Simulation summary

According to PBEsol, the (110) surface of Ba2PoMnO6 (space group Fm-3m) (11.6 Å film) (remark: not the ground state) has an ionization energy of 3.9 eV. According to HISS, a (100) film of HfZrSn2S8 (about 12 Å thick) has an ionization energy of 6.9 eV. According to PBEsol, the (0001) surface of CdO (cadmium oxide) (space group P6_3/m) (7.4 Å film) has an ionization energy of 5.9 eV. According to r2SCAN, the (100) surface of In5AsSb4 (space group I-4) (5.1 Å film) has an ionization energy of 4.6 eV. According to HSE06, the (100) surface of Li2MgTiO4 (space group I-4m2) (6.0 Å film) has an ionization energy of 6.6 eV. At the HSE06 level, the (010) surface of Li2ZnGeO4 (lithium zinc germanate) (space group Pmn2_1) (11.0 Å film) shows an ionization energy of 7.3 eV. At the HSE12s level, the (100) surface of Ag2SiS3 (space group Cmc2_1) (11.4 Å film) shows an ionization energy of 6.5 eV. At the PBEsol level, the (110) surface of CaSn2S3 (space group I4/mmm) (8.6 Å film) shows an ionization energy of 3.9 eV. At the HISS level, the (100) surface of KAg2VO4 (space group I-42m) (11.6 Å film) shows an ionization energy of 6.7 eV. According to HSE06, the (11-20) surface of Ga4AlAs4Sb (space group R3m) (6.1 Å film) has an ionization energy of 5.4 eV. According to PBEsol, the (100) surface of HfSnGe2O8 (space group Cmmm) (9.7 Å film) has an ionization energy of 7.8 eV. According to HISS, the (010) surface of HgZnS2 (space group Cm) (9.8 Å film) has an ionization energy of 6.7 eV. At the r2SCAN level, the (101) surface of Li6S2Se (space group I4/mmm) (15.8 Å film) shows an ionization energy of 5.3 eV. According to LAK, the (11-20) surface of SrGaSiH (space group P3m1) (8.3 Å film) has an ionization energy of 4.1 eV. At the PBEsol level, vanadium incorporated on the niobium sublattice in a sheet of NbOBr2 (niobium oxide dibromide) (1 in 8) shows an ionization energy of 5.6 eV. At the LDA level, the (010) surface of β-rubidium silanide (13.4 Å film) shows an ionization energy of 4.1 eV. According to MS-PBEl, a sheet of Na2ZrCl6 (space group R-3) (4 layers) has an ionization energy of 8.2 eV. At the r2SCAN level, a 2D form of ordered PtS0.5Se1.5 (remark: doubtful) shows an ionization energy of 6.2 eV. At the HISS level, the (001) surface of LiPF6 (lithium hexafluorophosphate) (space group Fm-3m) (14.6 Å film) shows an ionization energy of 12.5 eV. According to PBEsol+D3(BJ), the (010) surface of InAlPSb (space group Cc) (8.5 Å film) has an ionization energy of 5.0 eV. According to r2SCAN, the (001) surface of BiAlO3 (space group Pcca) (9.8 Å film) has an ionization energy of 5.6 eV. At the HSE06 level, the (110) surface of RuNbO4 (space group I41md) (4.8 Å film) shows an ionization energy of 7.7 eV. At the PBEsol level, the (100) surface of GaAlBAs3 (space group Imm2) (7.5 Å film) shows an ionization energy of 4.6 eV. According to HISS+SOC, the (010) surface of AcLaS4 (space group Cm) (10.3 Å film) has an ionization energy of 5.7 eV.